Computed values

We ran r2SCAN+rVV10 on cadmium diarsenide (321) (I4122, no. 98) and found that its surface energy γ is 0.7 J/m^2.
When KFe3(SO4)2(OH)6 (R-3m) is calculated with r2SCAN+U (remark: the magnetic order is undecided), the largest atomic magnetic moment is 4.05 μ_B, the Js is 0.22 T and the energy by which FM order is favored over the best competing order is -75 meV per magnetic atom.
We ran r2SCAN on Er2RhSi3 (0001) (P63/mmc, no. 194) and found that its surface energy γ is 1.9 J/m^2.
When InBH4 (210) (F-43m, no. 216) is calculated with DD-RSH-CAM, as a correction to r2SCAN+rVV10, the depth of the valence band maximum below the vacuum level from DD-RSH-CAM is 6.18 eV and the depth of the DD-RSH-CAM conduction band minimum below the vacuum level is 1.65 eV.